aqueous-phase reaction between SiH(NH$_{2}$)$_{2}$(SiH$_{3}$) and H$_{2}$O forming SiH(OH)(NH$_{2}$)$_{2}$ and SiH$_{4}$, undissociated molecules at 1 mol/L in pure water, no explicit solvent by r²SCAN-D4/SMD//B3LYP-D4 (remark: checked against only a few measurements) → reaction Gibbs energy Δ$_{r}$G at 25 °C -120.8 kJ/mol
the aqueous reaction CH3COOH + In(OH)2(PH2)(H2O) → In(OH)2(OC(O)(CH3))(H2O) + PH3, undissociated molecules at 1 mol/L in pure water, no explicit solvent by ωB97M-V/C-PCM//B3LYP-D4 (remark: checked against only a few measurements) → reaction Gibbs energy Δ$_{r}$G at 25 °C 0.9 kJ/mol
HF + W(O)$_{2}$(OH)(OW(O)$_{2}$(OH)) → W(O)$_{2}$F(OH) + W(O)$_{2}$(OH)$_{2}$ (in water), undissociated molecules at 1 mol/L in pure water, no explicit solvent by r²SCAN-D4/SMD//B3LYP-D4 (remark: checked against only a few measurements; the continuum hydrates HF too weakly) → reaction Gibbs energy Δ$_{r}$G at 25 °C -14.9 kJ/mol
aqueous reaction H2O + [Si(OH)3(OGa(OH)3)]⁻ → Si(OH)4 + [Ga(OH)4]⁻, undissociated molecules at 1 mol/L in pure water, no explicit solvent by DLPNO-CCSD(T)/CBS//B3LYP-D4 plus ωB97M-V/SMD solvation (remark: checked against only a few measurements) → reaction Gibbs energy Δ$_{r}$G at 25 °C 18.6 kJ/mol